Computed values

1. hexagonal gallium nitride, iron-calcium pair (Fe_Ga–Ca_Ga), charge -1, spin 5/2, about Cs symmetry, nucleus: Ga with 4 N at 1.89 to 1.97 Å, 3.29 Å from the atom with the most spin, mean of 2 alike: HSE06 (remark: the isotropic part lacks core polarization) principal ⁶⁹Ga hyperfine value (smallest in size) 5.73 MHz, principal ⁶⁹Ga hyperfine value (middle in size) 6.35 MHz, principal ⁶⁹Ga hyperfine value (largest in size) 8.52 MHz
2. rutile germanium dioxide (space group #136), technetium substitutional on germanium (Tc_Ge), charge 0, spin 3/2, about D2h symmetry, nucleus: O with 2 Ge at 1.86 Å and 1 Tc at 1.98 Å, 1.98 Å from the atom with the most spin, mean of 2 alike: r2SCAN on HSE06 geometries quadrupole coupling eQVzz/h of ¹⁷O 6.95 MHz, net spin on the atom (in its Voronoi cell) 0.078 electrons
3. a-InZnO (In:Zn = 1:3), O atom (bonded to 1 In and 3 Zn at 1.97 to 2.22 Å), pristine, quenched model 6: r2SCAN (remark: such values missed their lab check; a learned potential made the glass) quadrupole coupling C_Q of ¹⁷O -2.83 MHz, field-gradient asymmetry η 0.45
4. a-GaZnO (Ga:Zn = 5:1), Ga atom (neighbours O at 1.82, 1.86 and 1.87 Å; nearest metal Ga at 3.13 Å; 1.76 Å from the defect) with the most spin in its sphere at an O vacancy with one H 2.3 Å away (charge 0; as H on metal; the missing O was bonded to 3 Ga; the metals nearest to the vacant site are Ga at 1.8 Å, Ga at 2.0 Å, Ga at 2.2 Å, Ga at 3.1 Å and Zn at 3.4 Å): r2SCAN (remark: not checked against measurements; a learned potential made the glass; this method's Ga and In couplings were 30 to 70% too small in two measured radicals; the isotropic part lacks core polarization; this form is never the stable one in HSE06) isotropic ⁶⁹Ga hyperfine coupling 1984 MHz, principal ⁶⁹Ga hyperfine value (smallest in size) 1906 MHz, principal ⁶⁹Ga hyperfine value (middle in size) 1908 MHz, principal ⁶⁹Ga hyperfine value (largest in size) 2137 MHz
5. amorphous HfO2 on amorphous InGaZn4O7, O atom (bonded to 4 Hf at 2.05 to 2.63 Å; 1.7 Å into the amorphous HfO2 from the interface) in a stack: PBEsol ΔSCF on HSE06 geometries (remark: atoms' shifts narrowly missed their lab check; one small model of the interface) core-level O 1s binding-energy shift (relative to the mean line inside the amorphous HfO2) 0.38 eV, initial-state part of the O 1s shift (relative to the mean line inside the amorphous HfO2) 0.31 eV, final-state (screening) part of the O 1s shift (relative to the mean line inside the amorphous HfO2) 0.07 eV
6. Ti(C₆H₆)₂ on a C54 TiSi₂(131) surface terminated by both Si and Ti atoms (indexed with a < b < c): optB88-vdW//rev-vdW-DF2 (remark: the same calculation in rev-vdW-DF2 missed its lab check on binding energies) harmonic free energy of adsorption at 10 Pa (200 °C) -0.21 eV, harmonic free energy of adsorption at 10 Pa (300 °C) 0.05 eV, harmonic free energy of adsorption at 10 Pa (400 °C) 0.30 eV
7. ring-opening step cyclo[CCCHCHCH]* -> CCHCHCHC* on the Pt(111) surface: optB88-vdW//rev-vdW-DF2 (remark: not checked against measurements) reaction energy (each species adsorbed separately) -1.33 eV
8. rhombohedral BaTiO3 (space group R3m), Ca on Ti's site: HSE06 distance from the Ca atom to its nearest neighbour, O (charge 0) 2.21 Å, displacement of the Ca atom from the lattice site (charge 0) 0.16 Å, distance from the Ca atom to its nearest neighbour, O (charge -2) 2.21 Å, displacement of the Ca atom from the lattice site (charge -2) 0.14 Å
9. Ti diffusion along the coincidence interface of Cu(111) with Ti-terminated TiN(111), 4:3 coincidence cell, rotation angle 30°, TiN strained by -2.4% and -2.4%: r2SCAN (remark: this method missed its lab check; an idealized interface; may depend on the cell's width) migration barrier of the pair of substitutional Ti and a vacancy on Cu sites (along [-101]) 0.76 eV, migration barrier of the pair of substitutional Ti and a vacancy on Cu sites (along [1-21]) 0.76 eV
10. β-silicon nitride, titanium-carbon pair (Ti_Si–C_Si), overall spin moment 0 μB when the defect charge is -2, 1 μB when it is -3, metastable arrangement when it is -2: HSE06 (remark: it has rearranged away from the named sites) transition level above valence band (-2/-3) 4.49 eV, transition level below conduction band (-2/-3) 1.28 eV
11. shorted capacitor of wurtzite Al0.67Sc0.33N (0001) on Al(111) and under Ru(0001), 8 cation planes thick, ordered alloy with zigzag chains of the rarer cation, fcc Al and hcp Ru strained to fit the film, abrupt single-domain model: PBEsol on r2SCAN+rVV10 geometries (remark: not checked against measurements; an electrode reconstructed; such voltages were far off in lab checks, mostly with the wrong sign) built-in voltage (top electron barrier minus bottom, at zero displacement field) 0.49 V
12. a Ga vacancy near the interface of HfO2 on GaAs(110), 1.1 Å into the GaAs from interface 2, the lower (110) face of GaAs against HfO2, at a site bonded to 3 As + 1 O: HSE06 (remark: one site in one model; includes a wider rearrangement of the stack; the defect moves or rebonds away from this site; not converged with the cell's size; this method missed its lab check; includes rebonding) mass-weighted displacement ΔQ between the charge states (-1/-3) 25.0 amu^½ Å
13. hydroxylated (-111) surface of monoclinic ZrO₂ with 4.5 bridging OH groups per nm², surface O atom (bonded to H and Zr; accepting an H bond from O; 0.4 Å above the adsorbate-free surface's top heavy atom) beside intact adsorbed H2O2, surface coverage 0.75 nm⁻²: HSE06 ΔSCF on r2SCAN+rVV10 geometries (remark: its lab check passed, but had no case like this; at best metastable, as a reacted form is lower; a bond of the surface opens) core-level O 1s binding energy (from the vacuum level of the adsorbate-free surface, calibrated to one measured line) 535.93 eV, core-level O 1s binding-energy shift (relative to the substrate's own line) 1.30 eV
14. B substituting for Si at the coincidence interface of B20 CoSi(001) with N-terminated TiN(111), one solute atom per 1.15 nm², matched at 6:15 surface cells, rotated by 0°, TiN strained by 1.5% and -2.4%: r2SCAN (remark: this method missed its lab check; an idealized interface, with no sites tried inside the TiN; r2SCAN probably overstates its magnetism; may not be fully relaxed; the host has moments that may be an artifact; the interface was relaxed in a higher electronic state) Rice-Wang change in the work of separation per solute atom (negative if embrittling) (solute on the TiN fracture surface) -0.49 eV, change in the work of separation per area (solute on the TiN fracture surface) -0.07 J/m²
15. MgZn₃Se₄ (space group #215), titanium substitutional on magnesium (Ti_Mg), ordered alloy: r2SCAN with HSE06 band edges (remark: such peaks were too low in GaN; this method missed its lab check on levels) emission peak if radiative (hole capture at charge 0) 1.33 eV
16. short-circuited Mo(110)/wurtzite Al₀.₆₇Sc₀.₃₃N(0001)/Mo(110) capacitor, 8 cation planes thick, ordered alloy with zigzag chains of the rarer cation, bcc Mo strained to fit the film, abrupt single-domain model, with Ru in place of the metal of the electrode's first plane at its top interface, polarized away from the top interface, at the interface that the polarization points toward: r2SCAN+rVV10 (remark: not checked against measurements; an electrode reconstructed) areal density of contacts from the film's N to the electrode's Mo 1.2 per nm², shortest length of contacts from the film's N to the electrode's Mo 2.59 Å, mean length of contacts from the film's N to the electrode's Mo 2.59 Å, areal density of contacts from the film's Al to the electrode's Mo 16.9 per nm², shortest length of contacts from the film's Al to the electrode's Mo 2.75 Å, mean length of contacts from the film's Al to the electrode's Mo 2.95 Å
17. clean (111) surface of Ir, reaction RuO4 → RuO3* + O* (dissociative adsorption), 1.02 nm² supercell: r2SCAN+rVV10 Ru-O distance at the transition state (a bond that the reaction breaks) 1.91 Å, lower bound on the transition state's imaginary frequency 56 cm-1
18. a-GaZnO (Ga:Zn = 1:1), O atom (bonded to 3 Ga; 2.64 Å from the defect) at interstitial H (charge -1; as H on metal; nearest metals Ga at 1.5 Å, Zn at 2.1 Å, Ga at 2.7 Å, Zn at 2.9 Å and Ga at 3.1 Å): LAK on r2SCAN geometries (remark: such values missed their lab check; a learned potential made the glass; usually not the lowest form at this charge; includes a lasting rearrangement of the glass) quadrupole coupling C_Q of ¹⁷O 4.67 MHz
19. α-cristobalite SiO₂(101) surface with 4.9 single silanol groups/nm², reaction O-SiH2(NEt2)* + N2H4 → O-SiH2(NHNH2)* + HNEt2 (co-reactant's ligand exchange; following O-H* + SiH2(NEt2)2 → O-SiH2(NEt2)* + HNEt2; the grafted Si is bonded to one O of the surface), cell area 1.63 nm²: transition-state theory on r2SCAN+rVV10 (remark: this method missed its lab check on barriers; a higher saddle may lie on the way; the products lie above the transition state) log10 of the rate constant of crossing the barrier in s⁻¹ (from the adsorbed state, 300 °C) 5.4, log10 of the rate constant of crossing the barrier in s⁻¹ (from the adsorbed state, 400 °C) 6.3
20. ZB gallium arsenide, tin-beryllium pair (Sn_Ga–Be_Ga), charge 0, atom: Sn with 4 As at 2.60 to 2.61 Å, part of the defect: PBEsol ΔSCF on r2SCAN geometries (remark: such values missed their lab check, which had only other elements; one k-point can split like atoms by about 0.3 eV) core-level Sn 3d binding-energy shift (relative to Sn on Ga's site at charge +1) -0.25 eV
21. clean (110) surface of molybdenum, C atom (in C8H13Pt; bonded to H and 2 C, and to 3 Mo of the surface; one of 2 alike) of the adsorbed product of the step Pt(MeCp)Me3 → Pt(MeCp)Me2* + Me*, surface coverage 0.89 nm⁻²: r2SCAN ΔSCF on r2SCAN+rVV10 geometries (remark: not checked against measurements; the product may have lower forms) core-level C 1s binding-energy shift (relative to C bonded to H, 2 C and Pt in gaseous Pt(MeCp)Me3, C-C 1.43 Å, C-Pt 2.33 Å, after adding the adsorbate-free surface's work function) -1.07 eV, initial-state part of the C 1s shift (relative to C bonded to H, 2 C and Pt in gaseous Pt(MeCp)Me3, C-C 1.43 Å, C-Pt 2.33 Å, after adding the adsorbate-free surface's work function) 1.46 eV, final-state (screening) part of the C 1s shift (relative to C bonded to H, 2 C and Pt in gaseous Pt(MeCp)Me3, C-C 1.43 Å, C-Pt 2.33 Å, after adding the adsorbate-free surface's work function) -2.53 eV
22. aqueous-phase scission of the zirconium–oxygen bond in Zr(OH)F₂-OZr(OH)₃ (a molecular model for ZrO₂) by HCl, 3 additional explicit water molecules, 1 M preassociated etchant, incoming ligand binds to the metal first: ωB97M-V/SMD//B3LYP-D4 (remark: this method missed its lab check; includes the metal's uptake of water; the metal may hold too few waters; forms with a further bridge, which can be much lower, were left out) electronic energy of the reactant complex relative to the separated reactants -177.2 kJ/mol, electronic energy of the first transition state relative to the separated reactants (Zr-Cl forms) -159.8 kJ/mol, electronic energy of the intermediate relative to the separated reactants (with the bond whole and a new group other than water on the metal) -196.4 kJ/mol, electronic energy of the second transition state relative to the separated reactants (Zr-O breaks) -137.2 kJ/mol, electronic energy of the product complex relative to the separated reactants -154.0 kJ/mol
23. HZO (space group #7), silver substitutional on hafnium (Ag_Hf), polar orthorhombic phase, Hf and Zr in alternate (001) planes, charge 0, spin 1/2, about C1 symmetry, nucleus: Zr with 7 O at 2.09 to 2.26 Å, 2.09 Å from the atom with the most spin: r2SCAN on HSE06 geometries (remark: hardly checked against measurements for such a metal; the isotropic part lacks core polarization; in a test radical the isotropic part was over 25% off the all-electron value) axial ⁹¹Zr hyperfine coupling b (A∥ = a + 2b) -0.74 MHz
24. c-boron nitride, hydrogen-vacancy pair (Hᵢ–V_N), charge +1, spin 1/2, about C3v symmetry, nucleus: B with 1 H at 1.22 Å and 3 N at 1.54 Å, 1.22 Å from the atom with the most spin: r2SCAN on HSE06 geometries quadrupole coupling eQVzz/h of ¹¹B -0.72 MHz, net spin on the atom (in its Voronoi cell) 0.138 electrons
25. rock-salt magnesium oxide, cobalt substitutional on magnesium (Co_Mg), charge 0, spin 3/2, about D2h symmetry, nucleus: O with 5 Mg at 2.09 to 2.10 Å and 1 Co at 2.12 Å, 2.12 Å from the atom with the most spin, mean of 2 alike: HSE06 net p spin on the atom (in its PAW sphere) 0.037 electrons
26. O-deficient site (V_O) with added H close to the a-SiO₂/a-InGaZnO₄ interface, in the amorphous InGaZnO₄, 2.2 Å away from interface 2: HISS (remark: one site in one model; the passivant doesn't stay bonded at the defect; includes a wider rearrangement of the stack; an unsure charge correction; not checked against measurements) binding energy (positive if bound) relative to a free H atom (Fermi level at the CBM of amorphous InGaZnO4) 2.66 eV
27. ScAl (space group #221), V_Sc–He complex: r2SCAN (remark: not checked against measurements) log10 of the vacancies per host atom needed to trap half of the He (100 °C) -23.9, log10 of the vacancies per host atom needed to trap half of the He (400 °C) -13.3, log10 of the vacancies per host atom needed to trap half of the He (800 °C) -8.4
28. bilayer of GaSe-type GaInS2 (S-Ga-In-S from the bottom) on SnSe2 sliding from AbC AbbA to AbC BccB stacking, sites labeled bottom to top, uppercase for anions and lowercase for cations, strained to the same lattice parameter: optB86b-vdW (remark: not checked against measurements; sensitive to the choice of valence shells) interlayer binding energy (in AbC AbbA stacking) 19.62 meV/Å², sliding barrier (out of AbC AbbA stacking) 20.43 meV per unit cell, sliding barrier per area (out of AbC AbbA stacking) 1.656 meV/Å², sliding barrier (out of AbC BccB stacking) 13.29 meV per unit cell, peak interlayer shear stress (out of AbC AbbA stacking) 362 MPa
29. diamond (carbon), substitutional hafnium dopant (Hf_C), charge -1, spin 1/2, about D2d symmetry, nucleus: C with 4 C at 1.53 to 1.55 Å, 4.38 Å from the atom with the most spin, mean of 8 alike: r2SCAN on HSE06 geometries net spin on the atom (in its Voronoi cell) 0.003 electrons
30. the reaction Si3H8* → SiH3SiH2* + SiH3* on Si-terminated tetragonal MoSi2(112) precovered with 14.5 F per nm², 1.24 nm² cell: optB88-vdW//rev-vdW-DF2 (remark: not checked against measurements; the surface itself rearranges; the layer rearranges into a lower form than its reference; the layer rearranges into a higher form than its reference, and a lower one may exist; an adsorbed state may be short-lived; the layer has a lower arrangement that the search missed; may include a further rebuilding of the surface) reaction energy (each species adsorbed separately) 0.59 eV
31. an O vacancy near the interface of SiO2 on the polar faces of Al0.25Ga0.75N, 5.8 Å into the amorphous SiO2 from interface 2, the N face, (000-1), of Al0.25Ga0.75N against SiO2, at a site bonded to 2 Si: TASK (remark: one site in one model; a metastable level in HSE06; a nearby site is lower; a lower state of another sort isn't counted; not converged with the cell's size; the same calculation in HSE06 missed its lab check) transition level above valence band of Al0.25Ga0.75N (+2/+1) 0.49 eV
32. SiC (space group P63mc), interstitial O at the Si core of the Frank partial of vacancy type, 4H polytype, Burgers vector 1/4[0001], line along ⟨11-20⟩, fault plane (0001), lowest core structure found, one defect per 12.3 Å of line: r2SCAN (remark: this method missed its lab check in Si; the clean core has a lower form, which was corrected for) binding energy to the dislocation (positive if they attract, charge 0) 5.75 eV